Calculated properties

AlP (Pbam, orthorhombic) / DFT-r2SCAN / bulk modulus: 84 GPa; vs experimental value: AlP (F-43m): bulk modulus 95 GPa